compound  space group  system  functional  remark  E_form [eV]
LaAgCdP2  P3m1  neutral P-on-Cd antisite, 30-atom cell, from the pure elements  BLYP+D3  -  2.62
Zn6S5Se  #6  neutral S monovacancy (site 4 of 5), 24-atom cell, from the pure elements  mBEEF  doubtful: it includes the strain energy of another functional's geometry  4.15
Sn2Si4C3Ge3  #6  neutral Ge monovacancy (site 2 of 3), 24-atom cell, from the pure elements  DFT-r2SCAN  doubtful  0.21
BaAgBiS3  #11  neutral Ag monovacancy, 24-atom cell, from the pure elements  r²SCAN+D3(BJ)-ATM  -  0.89
SnGe4SiN8  F-43m  neutral Sn-on-Ge antisite, 28-atom cell, from the pure elements  DFT-r2SCAN  -  1.03
HfCrAl4  Pmma  neutral Cr vacancy, 24-atom cell, from the pure elements  DFT-PBEsol  -  -0.13
SrMg2YAu4  #166  neutral Au on the Mg site, 32-atom cell, from the pure elements  r²SCAN+SOC  -  0.36
LaTlSe2  R-3m  neutral Se-on-Tl antisite, 28-atom cell, from the pure elements  DFT-r2SCAN  -  3.30